HSE06 predicts that the Al–vacancy pair (Al$_{\mathrm{C}}$–Vac$_{\mathrm{C}}$) in diamond (C) (in its lowest form at each charge) has a relaxation volume ΔV$_{rel}$ of the -1 charge state, Fermi energy at the valence band edge of 4.8 Å³, a trace of the relaxation volume tensor for q = -1, E$_{F}$ at the CBM of 3.9 Å³, a gradient of formation energy against tensile biaxial strain, (001) plane, charge -1, p-type limit (E$_{F}$ at VBM) of -246 meV/%, a minimum ∂E$_{form}$/∂ε over orientations, uniaxial tension along [110] with lateral relaxation, charge state -1, Fermi level at E$_{v}$ of -245 meV/% and a max. dE_f/dε over orientations (uniaxial stress ∥ [110], tensile ε > 0, q = -1, E$_{F}$ = E$_{VBM}$) of 1 meV/%.
HSE06 predicts that Cd on Ga's site in wurtzite GaN [P63mc] (in its lowest form at each charge) (remark: not checked against measurements) has a relaxation volume ΔV$_{rel}$ of the -1 charge state, Fermi energy at the valence band edge of 8.6 Å³, a trace of the relaxation volume tensor for q = -1, E$_{F}$ at the CBM of 2.5 Å³, a gradient of formation energy against tensile biaxial strain, (001) plane, charge -1, p-type limit (E$_{F}$ at VBM) of -142 meV/% and a strain derivative of the defect formation energy under uniaxial tension along [100], charge state -1, Fermi level at the VBM of -48 meV/%.
DD-r2SCAN predicts that a Ta interstitial (Ta$_{\mathrm{i}}$) in Si-I (in its lowest form at each charge) has a relaxation volume ΔV$_{rel}$ of the +2 charge state, Fermi energy at the valence band edge of 11.4 Å³, a trace of the relaxation volume tensor for q = +2, E$_{F}$ at the CBM of 6.0 Å³, a gradient of formation energy against tensile biaxial strain, (001) plane, charge +2, p-type limit (E$_{F}$ at VBM) of -89 meV/% and a strain derivative of the defect formation energy under uniaxial tension along [110], charge state +2, Fermi level at the VBM of -42 meV/%.
HSE06 gives Ge on In's site next to a vacancy of In in zinc-blende InP [F-43m] (in the lowest form on its migration path) (remark: the same calculation in r2SCAN missed its lab check) a relaxation volume ΔV$_{rel}$ of the -2 charge state, Fermi energy at the valence band edge of -31.7 Å³ and a trace of the relaxation volume tensor for q = -2, E$_{F}$ at the CBM of -60.1 Å³.
DD-r2SCAN predicts that a gallium–oxygen divacancy (Vac$_{\mathrm{Ga}}$–Vac$_{\mathrm{O}}$) in beta-Ga$_{2}$O$_{3}$ [C2/m] (in its lowest form at each charge) (remark: not checked against measurements) has a relaxation volume ΔV$_{rel}$ of the -1 charge state, Fermi energy at the valence band edge of -1.4 Å³, a trace of the relaxation volume tensor for q = -1, E$_{F}$ at the CBM of -8.6 Å³, a gradient of formation energy against tensile biaxial strain, (001) plane, charge -1, p-type limit (E$_{F}$ at VBM) of 148 meV/% and a strain derivative of the defect formation energy under uniaxial tension along [100], charge state -1, Fermi level at the VBM of -37 meV/%.
HSE06 gives an arsenic–gallium divacancy (Vac$_{\mathrm{As}}$–Vac$_{\mathrm{Ga}}$) in ZB GaAs (in its lowest form at each charge) an Ω$_{rel}$ at q = 0 of 0.8 Å³, a slope of the defect formation energy versus biaxial strain in the (001) plane (tensile positive) for charge state 0 of -4 meV/%, a rate of change of the formation energy with uniaxial-stress tensile strain along [110], q = 0, lowest value over orientations of -16 meV/% and a strain sensitivity of the defect formation energy under [110] uniaxial tensile stress, signed maximum over orientations (q = 0) of 12 meV/%.
HSE06 predicts that interstitial Cr in beta-Si3N4 [P63/m] (in the lowest form on its migration path) (remark: not checked against measurements) has a relaxation volume ΔV$_{rel}$ of the +2 charge state, Fermi energy at the valence band edge of 2.4 Å³ and a trace of the relaxation volume tensor for q = +2, E$_{F}$ at the CBM of 6.8 Å³.
HSE06 predicts that interstitial O neighboring interstitial O (O$_{\mathrm{i}}$–O$_{\mathrm{i}}$) in ZnGaInO$_{4}$ [P2/m] (with its cations ordered, in its lowest form at each charge) (remark: not checked against measurements) has a relaxation volume ΔV$_{rel}$ of the -2 charge state, Fermi energy at the valence band edge of 16.0 Å³, a trace of the relaxation volume tensor for q = -2, E$_{F}$ at the CBM of 8.6 Å³, a gradient of formation energy against tensile biaxial strain, (001) plane, charge -2, p-type limit (E$_{F}$ at VBM) of -315 meV/% and a strain derivative of the defect formation energy under uniaxial tension along [100], charge state -2, Fermi level at the VBM of -98 meV/%.
PBEsol predicts that Cu-site Ge (Ge$_{\mathrm{Cu}}$) in theta-Al$_{2}$Cu [I4/mcm] (remark: not checked against measurements) has a relaxation volume ΔV$_{rel}$ of 8.1 Å³, a strain derivative of the formation energy under tensile biaxial strain in the (001) plane of -29 meV/% and a slope of defect formation energy vs. axial tensile strain, uniaxial stress in the [100] direction of -10 meV/%.
HSE06 gives N on O's site next to a vacancy of Mg in MgO [Fm-3m] (in its lowest form at each charge) (remark: not checked against measurements) a relaxation volume ΔV$_{rel}$ of the -1 charge state, Fermi energy at the valence band edge of 5.1 Å³ and a trace of the relaxation volume tensor for q = -1, E$_{F}$ at the CBM of -5.2 Å³.
HSE06 predicts that S on C's site in 4H-SiC [P63mc] (in its lowest form at each charge) (remark: not checked against measurements) has an Ω$_{rel}$ at q = 0 of 11.1 Å³, a slope of the defect formation energy versus biaxial strain in the (001) plane (tensile positive) for charge state 0 of -315 meV/%, a rate of change of the formation energy with uniaxial-stress tensile strain along [100], q = 0, lowest value over orientations of -139 meV/% and a strain sensitivity of the defect formation energy under [100] uniaxial tensile stress, signed maximum over orientations (q = 0) of -96 meV/%.
r²SCAN gives Ge_i at the 30° Shockley partial in Ge [Fd$\bar{3}$m] (Burgers vector 1/6⟨112⟩, line along ⟨110⟩, glide plane (111), core structure: glide set, with its core atoms paired along the line, one defect per 16.1 Å of line) a relaxation volume in the bulk, charge state 0 of 23.7 Å³.